Calculated properties

Pd4 Si4 Sr1, (100) thin film, approximately 8 Å thick, indexed in the ordered unit cell, with Ni on the outermost Pd sites by HSE12s+SOC → work function 4.23 eV
Mn2 S6 Ta1 (C2/m, no. 12), nanosheet, 2L by DFT (r2SCAN) → work function 5.33 eV
Sb1 Zr2 (I4/mmm, no. 139), (100) surface, 8.2 Å thick film by r²SCAN+SOC → work function 3.70 eV
N2 Nb1 Sc1 (P6_3/mmc, no. 194), (11-20) surface, 7.6 Å thick film by DFT (r2SCAN) → work function 3.26 eV
Al4 Cu1 Ni2 (Amm2, no. 38), (010) surface, 5.5 Å thick film by hybrid DFT (HSE06) (remark: doubtful: the cells may differ in a second way, such as a distortion that only some of them made, so their differences needn't come from the stated change) → work function 4.13 eV
Mg2Co3Ga, (10-10) film, about 8 Å thick (on the ordered crystal's own axes) by DFT-PBEsol → work function 3.87 eV
Fe2 Ir1 Rh6 (C2/m, no. 12), (001) surface, 19.3 Å thick film by r²SCAN+rVV10 → work function 5.07 eV
As1 Cr2 (P4/nmm, no. 129), (100) surface, 7.0 Å thick film by DFT-PBEsol → work function 4.47 eV
ScPt2In (Fm-3m), (110) surface, 11.5 Å film by DFT (LDA) → work function 4.44 eV
As2 Mn1 Sc6 (P-62m, no. 189), (10-10) surface, 6.2 Å thick film by DFT (r2SCAN) → work function 3.02 eV
Cu2 In5 Sr1 (C2/m, no. 12), (001) surface, 12.1 Å thick film by BEEF-vdW → work function 4.32 eV
Co1 Cu1 Pt1 (I4mm, no. 107), (100) surface, 6.7 Å thick film by hybrid DFT (HSE06) → work function 4.37 eV
Ta3Mo (I4/mmm), (100) surface, 4.6 Å film by DFT (r2SCAN) → work function 4.64 eV
As1 Cu2 S1 Se2 (Cmc2_1, no. 36), (010) surface, 7.3 Å thick film by r²SCAN+rVV10 → work function 5.60 eV
CrRh3, (100) film, about 8 Å thick, with Pt for the outermost Cr by hybrid DFT (HSE06) → work function 5.21 eV
Ir1 La1 O1 Sb1 (P4/nmm, no. 129), (100) surface, 10.5 Å thick film by HSEsol+SOC → work function 3.62 eV
Au2 Cu1 Sc3 Zn3 (P-62m, no. 189), (10-10) surface, 12.2 Å thick film by DFT (r2SCAN) → work function 3.64 eV
N1 Pd1 Ti2 (P6_3/mmc, no. 194), (11-20) surface, 7.4 Å thick film by DFT (r2SCAN) → work function 3.49 eV
Au3 Rb1 Si1 (R3m, no. 160), (11-20) surface, 17.0 Å thick film by DFT (LDA) → work function 3.58 eV
N5 Sc4 Ti1 (I4/mmm, no. 139), (110) surface, 4.4 Å thick film by DFT (r2SCAN) → work function 1.95 eV
CaCo2B2N (I4/mmm), (100) surface, 3.4 Å film by DFT (LDA) (remark: doubtful) → work function 4.28 eV
Sn2 Ta1 Ti3 (P-3m1, no. 164), (10-10) surface, 12.1 Å thick film by EV93 → work function 3.73 eV
ruthenium monoboride (RuB) (Immm, no. 71), (010) surface, 12.3 Å thick film by DFT (r2SCAN) → work function 5.50 eV
Si2 Ti2 W1, (101) thin film, thickness: approx. 11 Å, indexing: ordered cell by DFT-PBEsol → work function 4.03 eV
Au7 Ca3 Pd2 (C2/m, no. 12), (100) surface, 13.5 Å thick film by MS0 → work function 3.86 eV
Ni1 Pd1, (11-20) thin film, thickness ~8 Å, Pt replacing the outermost Pd atoms by DFT (r2SCAN) → work function 4.92 eV
Al (R-3m), (0001) surface, 14.0 Å film by hybrid DFT (HSE06) → work function 4.08 eV [measured: Al (Fm-3m): work function 4.2 eV (average value)]
Co1 Ir1 Si2 Sr1 (I-4m2, no. 119), (100) surface, 8.0 Å thick film by DFT-PBEsol → work function 4.00 eV
ScZr2Zn6 (P6/mmm), (10-10) surface, 6.4 Å film by DFT-PBEsol → work function 4.36 eV
WCo2Ni, (100) film, about 9 Å thick ({110} on the underlying tetragonal axes), with Ir for the outermost Co by DFT (LDA) → work function 4.91 eV
ScZrSi (P4/nmm), (100) surface, 8.0 Å film by WC → work function 2.73 eV
Mo4 Nb1 Ru2 Ti1 (R-3m, no. 166), (10-10) surface, 6.4 Å thick film by DFT-PBEsol → work function 4.08 eV